formula, space group, case, experiment, theory, remark, result
TiVWCo, Imm2, -, -, DFT-PBEsol, -, electronic density of states near the Fermi level (within about 0.4 eV) 0.774 states/eV per atom; highest phonon frequency at q = 0 for the cell used in the calculation 322.5 1/cm
PdZn5, P2/m, -, -, AM05, -, electronic density of states near the Fermi level (within about 0.4 eV) 0.245 states/eV per atom
L21 NbRu2Ga, -, -, -, DFT-PBEsol, -, electronic density of states near the Fermi level (within about 0.4 eV) 0.124 states/eV per atom
Ba4MgZn3Ge4, I-42m, -, -, HSEsol, -, electronic density of states near the Fermi level (within about 0.4 eV) 0.116 states/eV per atom
Nb3MoS8, R3m, -3% biaxial strain in the (0001) plane, -, rVV10, -, electronic density of states near the Fermi level (within about 0.4 eV) 0.627 states/eV per atom; strain energy Es 26.88 meV atom⁻¹; ⟨σ∥⟩ (tension positive) -7.588 GPa
ScPtPdIn, Imm2, -, -, DFT (LDA), -, electronic density of states near the Fermi level (within about 0.4 eV) 0.502 states/eV per atom
Ti2NbIn, Cmmm, -, -, optB88-vdW, -, electronic density of states near the Fermi level (within about 0.4 eV) 1.108 states/eV per atom
Rh2NiAl3, P4/mmm, -, -, optB88-vdW, -, electronic density of states near the Fermi level (within about 0.4 eV) 0.407 states/eV per atom
L10 CrPt, -, -, "CrPt (CuAu (L1_0) type, P4/mmm): ordered moment = 2.24 μB (for Cr, 298 K, neutron diffraction)", SCAN, -, electronic density of states near the Fermi level (within about 0.4 eV) 0.988 states/eV per atom; largest local spin magnetic moment μ_spin 2.847 Bohr magnetons
Cu10SnGe, C2/m, -, -, DFT (LDA), -, electronic density of states near the Fermi level (within about 0.4 eV) 0.275 states/eV per atom
ScTa2Fe3, P4/mmm, -, -, DFT (LDA), -, electronic density of states near the Fermi level (within about 0.4 eV) 0.881 states/eV per atom; electron spin polarization in an energy window around EF 26.92 %; largest local spin magnetic moment μ_spin 0.660 Bohr magnetons
As2CuO4, P4/ncc, -, -, DFT (LDA), not the ground state, electronic density of states near the Fermi level (within about 0.4 eV) 0.246 states/eV per atom; electron spin polarization in an energy window around EF 3.91 %; largest local spin magnetic moment μ_spin 0.400 Bohr magnetons
Zn2Hf2BiSb, Imma, -, -, DFT-PBEsol, -, electronic density of states near the Fermi level (within about 0.4 eV) 0.411 states/eV per atom; highest phonon frequency at q = 0 for the cell used in the calculation 182.8 1/cm; mixing energy relative to ZnHfBi and ZnHfSb in the P4/nmm structure 6.245 meV atom⁻¹
Ti3C2Ge, P63/mmc, +0.8% biaxial strain in the (0001) plane, -, AM05, -, electronic density of states near the Fermi level (within about 0.4 eV) 0.321 states/eV per atom
BaSr3Al8, P3m1, on the lattice of BaCa3Al8, -, DFT (r2SCAN), -, electronic density of states near the Fermi level (within about 0.4 eV) 0.443 states/eV per atom
TiTaWAl, P4mm, -, -, HSE12s+SOC, -, electronic density of states near the Fermi level (within about 0.4 eV) 0.420 states/eV per atom
Zr6AlGa2N3, C2/m, -, -, hybrid DFT (HSE06), -, electronic density of states near the Fermi level (within about 0.4 eV) 0.301 states/eV per atom
Rh6ZnGaSn4, P6/mmm, -, -, LDA (VWN), -, electronic density of states near the Fermi level (within about 0.4 eV) 0.649 states/eV per atom
MoSn3S7Se, P3m1, -, -, TPSS, -, electronic density of states near the Fermi level (within about 0.4 eV) 0.250 states/eV per atom
Ti3Ta3Al2C4, P-3m1, -, -, DFT-PBEsol, -, electronic density of states near the Fermi level (within about 0.4 eV) 0.303 states/eV per atom; Hill shear modulus 148.9 GPa; E_Hill 357.2 GPa; c11 412.4 GPa; c12 98.64 GPa; c13 105.2 GPa
MgCdGe2Bi4, I-4, -, -, DFT-PBEsol, -, electronic density of states near the Fermi level (within about 0.4 eV) 0.168 states/eV per atom
Ti2V3S4Se6, P3m1, on the lattice of Ti2Sn3S4Se6, -, rVV10, -, electronic density of states near the Fermi level (within about 0.4 eV) 0.811 states/eV per atom; electron spin polarization in an energy window around EF 59.97 %; largest local spin magnetic moment μ_spin 1.356 Bohr magnetons
BaAg2Sb4, Fddd, -, -, DFT (r2SCAN), doubtful: it relaxed to a cell whose proportions differ from the given one's by over 8%, electronic density of states near the Fermi level (within about 0.4 eV) 0.108 states/eV per atom
MgZn2Ge3As6, C2, -, -, DFT-PBEsol, -, electronic density of states near the Fermi level (within about 0.4 eV) 0.130 states/eV per atom; Hill shear modulus 30.70 GPa; E_Hill 79.34 GPa; ν_VRH 0.292; isotropic aggregate VP 4.605 km/s; vt (polycrystal) 2.496 km/s
Ta2Sn2S7Se, P3m1, -1.5% uniaxial strain along [11-20], -, rVV10, -, "electronic density of states near the Fermi level (within about 0.4 eV) 0.338 states/eV per atom; strain energy Es 1.776 meV atom⁻¹; σ (uniaxial, tension positive) -1.810 GPa"
Zr3TiP2Se4, Pm, -, -, DFT (r2SCAN), -, electronic density of states near the Fermi level (within about 0.4 eV) 0.346 states/eV per atom
Ag3Au3O4, R-3m, -, -, DFT (r2SCAN), -, electronic density of states near the Fermi level (within about 0.4 eV) 0.488 states/eV per atom; highest phonon frequency at q = 0 for the cell used in the calculation 599.6 1/cm; mixing energy relative to Au3O2 and Ag3O2 in the R-3m structure -6.595 meV atom⁻¹
AgCuBi, F-43m, -, -, r2SCAN+rVV10, -, electronic density of states near the Fermi level (within about 0.4 eV) 0.355 states/eV per atom
V3CuAg, Cmcm, -, -, WC, -, electronic density of states near the Fermi level (within about 0.4 eV) 0.838 states/eV per atom
W4Si3Ge5, Imm2, at 15 GPa, -, hybrid DFT (HSE06), -, electronic density of states near the Fermi level (within about 0.4 eV) 0.092 states/eV per atom
PtRuNi2Si2, P4mm, -, -, DFT-PBEsol, -, electronic density of states near the Fermi level (within about 0.4 eV) 0.735 states/eV per atom
Co3NiMn4, Im-3m, -, -, DFT (r2SCAN), -, electronic density of states near the Fermi level (within about 0.4 eV) 0.656 states/eV per atom; electron spin polarization in an energy window around EF 66.88 %; highest phonon frequency at q = 0 for the cell used in the calculation 314.9 1/cm; largest local spin magnetic moment μ_spin 3.289 Bohr magnetons; mixing energy relative to NiMn and CoMn in the Pm-3m structure -18.90 meV atom⁻¹